{"formula": "SrLaMnWO6", "sg": "I-4", "xc": "r2SCAN+U", "density [g/cm³]": 7.09}
{"formula": "Sr2FeSbO6", "sg": "C2/m", "xc": "r2SCAN+U", "density [g/cm³]": 5.97}
{"formula": "Ca2MgMoN4", "sg": "No. 31", "xc": "r²SCAN", "remark": "elastically unstable", "density [g/cm³]": 3.48}
{"formula": "Sr2YMn2O7", "sg": "No. 11", "xc": "r2SCAN+U", "density [g/cm³]": 5.54}
{"formula": "Cs3Y2(NH2)9", "sg": "No. 167", "xc": "r²SCAN", "density [g/cm³]": 3.07}
{"formula": "BiAlO3", "sg": "No. 140", "xc": "r²SCAN", "density [g/cm³]": 8.81, "lab value": "BiAlO3 (perovskite, R3c): density 8.201 g/cm³ (from unit-cell volume)"}
{"formula": "PbZrO3", "sg": "I4/mcm", "xc": "r²SCAN", "density [g/cm³]": 8.14, "lab value": "PbZrO3 (Pbam): density 8.3 g/cm³"}
{"formula": "Ba6Sr2Ag", "sg": "No. 187", "xc": "r²SCAN", "density [g/cm³]": 3.46}
{"formula": "AgBi2F8", "sg": "No. 12", "xc": "r²SCAN", "density [g/cm³]": 7.62}
{"formula": "Sr2Pt3AgSb4", "sg": "No. 115", "xc": "r²SCAN", "density [g/cm³]": 9.42}
{"formula": "Mn3V(PO4)4", "sg": "No. 6", "xc": "r2SCAN+U", "density [g/cm³]": 3.57}
{"formula": "(ClO2)GeF5", "sg": "No. 20", "xc": "r2SCAN+rVV10", "density [g/cm³]": 3.30}
{"formula": "La4Co3O10", "sg": "No. 14", "xc": "r2SCAN+U", "density [g/cm³]": 7.04}
{"formula": "Ti6NbPd5", "sg": "Immm", "xc": "r²SCAN", "density [g/cm³]": 7.98}
{"formula": "LaFe2Al3", "sg": "No. 63", "xc": "r²SCAN", "density [g/cm³]": 5.10}
{"formula": "MnRhGa", "sg": "P63/mmc", "xc": "r²SCAN", "density [g/cm³]": 8.88}
{"formula": "C2H7N", "sg": "P21/c", "xc": "r2SCAN+rVV10", "remark": "elastically unstable", "density [g/cm³]": 1.05}
{"formula": "BaRu2Xe5F22", "sg": "No. 69", "xc": "r²SCAN", "density [g/cm³]": 4.12}
{"formula": "Ca3P2S8", "sg": "P-3m1", "xc": "r²SCAN", "density [g/cm³]": 2.51}
{"formula": "YSc5Mg4", "sg": "P4/mmm", "xc": "r²SCAN", "density [g/cm³]": 2.78}
{"formula": "Au4GaSn", "sg": "C2/m", "xc": "r²SCAN", "density [g/cm³]": 14.3}
{"formula": "ScTa2O6", "sg": "No. 150", "xc": "r²SCAN", "density [g/cm³]": 8.05}
{"formula": "K3Ti2Br9", "sg": "No. 4", "xc": "r2SCAN+U+rVV10", "remark": "elastically unstable", "density [g/cm³]": 3.59}
{"formula": "Sr2Pt3Ga4Ge", "sg": "No. 115", "xc": "r²SCAN", "density [g/cm³]": 9.20}
{"formula": "ordered Ba0.8Ca0.2TiO3", "sg": "No. 123", "xc": "r²SCAN", "density [g/cm³]": 5.69}
{"formula": "Ti5CrRh4", "sg": "No. 123", "xc": "r²SCAN", "density [g/cm³]": 8.02}
{"formula": "Ca2TiVO6", "sg": "No. 11", "xc": "r2SCAN+U", "density [g/cm³]": 4.16}
{"formula": "La6Co2Ag", "sg": "No. 71", "xc": "r²SCAN", "density [g/cm³]": 6.87}
{"formula": "La2Cu6P3", "sg": "No. 189", "xc": "r²SCAN", "density [g/cm³]": 6.91}
{"formula": "Fe4Ni5", "sg": "I4/mmm", "xc": "r²SCAN", "density [g/cm³]": 8.53}
{"formula": "FeSO4·2H2O", "sg": "No. 56", "xc": "r2SCAN+U", "density [g/cm³]": 2.80}
{"formula": "SrCuAsSe3", "sg": "No. 11", "xc": "r²SCAN", "density [g/cm³]": 5.39}